At the rev-vdW-DF2 level, the reaction P2* → 2 P* on Al-terminated θ-CuAl2(001) shows a P-P distance in the transition state (breaking bond) of 2.39 Å, a magnitude of the transition state's imaginary frequency (rigid slab) of 61 cm-1, a net Bader charge on the adsorbate in the transition state of -2.35 e and a zero-point correction to the forward barrier of -0.02 eV. At the rev-vdW-DF2 level, P2* → 2 P* on Si-terminated tetragonal WSi2(112) (remark: the surface itself rearranges) shows a P-P distance in the transition state (breaking bond) of 2.77 Å, a magnitude of the transition state's imaginary frequency (rigid slab) of 132 cm-1, a net Bader charge on the adsorbate in the transition state of -1.59 e and a zero-point correction to the forward barrier of -0.02 eV.